First-principles data

Crystal & Space group & Functional & Result \\
\hline
Ca₃Th₂PuP₆ & C2/m, #12 & r²SCAN+rVV10 & electrons per atom (filled shells, P 3p) 4.1; band centre from the valence band top (filled shells, P 3p) -1.51 eV \\
LaAu₂ZnAl₂ & P-3m1, #164 & r²SCAN & electrons per atom (filled shells, La 5d) 2.2; band centre from the Fermi level (filled shells, La 5d) -2.18 eV; electrons per atom (filled shells, La 4f) 0.1; band centre from the Fermi level (filled shells, La 4f) -2.07 eV; electrons per atom (filled shells, Au 5d) 9.6; band centre from the Fermi level (filled shells, Au 5d) -5.60 eV \\
SrV₇O₁₂ & C2/m, #12 & r²SCAN+U & electrons per atom (filled shells, V 3d) 3.1; band centre from the Fermi level (filled shells, V 3d) -2.97 eV; electrons per atom (filled shells, O 2p) 5.0; band centre from the Fermi level (filled shells, O 2p) -4.65 eV \\
Ba₂In₆Sn & P-3m1, #164 & r²SCAN & electrons per atom (filled shells, Ba 5p) 5.9; band centre from the Fermi level (filled shells, Ba 5p) -14.06 eV; electrons per atom (filled shells, In 5s) 1.3; band centre from the Fermi level (filled shells, In 5s) -5.16 eV; electrons per atom (filled shells, In 5p) 2.2; band centre from the Fermi level (filled shells, In 5p) -2.74 eV \\
ordered Sn₀.₇₅Ge₀.₂₅Se & P2/c, #13 & r²SCAN+rVV10 & electrons per atom (filled shells, Se 4p) 4.5; band centre from the Fermi level (filled shells, Se 4p) -3.69 eV \\
SrCrRuP₂ & I-4m2, #119 & r²SCAN & electrons per atom (filled shells, Cr 3d) 5.2; band centre from the Fermi level (filled shells, Cr 3d) -2.35 eV; electrons per atom (filled shells, Ru 4d) 7.5; band centre from the Fermi level (filled shells, Ru 4d) -3.01 eV; electrons per atom (filled shells, P 3p) 3.9; band centre from the Fermi level (filled shells, P 3p) -4.17 eV \\
In₂Al₄O₉ & P-3c1, #165 & r²SCAN & electrons per atom (filled shells, In 5s) 0.5; band centre from the valence band top (filled shells, In 5s) -4.92 eV; electrons per atom (filled shells, In 5p) 0.7; band centre from the valence band top (filled shells, In 5p) -3.31 eV; electrons per atom (filled shells, Al 3p) 0.7; band centre from the valence band top (filled shells, Al 3p) -3.59 eV \\
RhPSe & Pca2₁, #29 & r²SCAN & electrons per atom (filled shells, Rh 4d) 8.2; band centre from the valence band top (filled shells, Rh 4d) -2.66 eV; electrons per atom (filled shells, P 3p) 3.3; band centre from the valence band top (filled shells, P 3p) -3.65 eV; electrons per atom (filled shells, Se 4p) 4.3; band centre from the valence band top (filled shells, Se 4p) -3.69 eV \\
MgCoSn₂V₃(PO₄)₆ & P1, #1 & r²SCAN+U & electrons per atom (filled shells, Co 3d) 7.2; band centre from the valence band top (filled shells, Co 3d) -3.60 eV; electrons per atom (filled shells, Sn 5s) 1.8; band centre from the valence band top (filled shells, Sn 5s) -4.48 eV; electrons per atom (filled shells, Sn 5p) 0.9; band centre from the valence band top (filled shells, Sn 5p) -4.48 eV \\
YPdIn₃ & Pnma, #62 & r²SCAN & electrons per atom (filled shells, In 5p) 2.1; band centre from the Fermi level (filled shells, In 5p) -3.02 eV \\
EuSiTeO₆ & P312, #149 & r²SCAN & electrons per atom (filled shells, Eu 5d) 0.7; band centre from the Fermi level (filled shells, Eu 5d) -6.59 eV; electrons per atom (filled shells, Eu 4f) 6.8; band centre from the Fermi level (filled shells, Eu 4f) -0.17 eV; electrons per atom (filled shells, Si 3p) 0.8; band centre from the Fermi level (filled shells, Si 3p) -8.50 eV \\
C₇H₆AgN₅ & P2₁/c, #14 & r²SCAN+rVV10 & electrons per atom (filled shells, H 1s) 0.6; band centre from the valence band top (filled shells, H 1s) -6.59 eV \\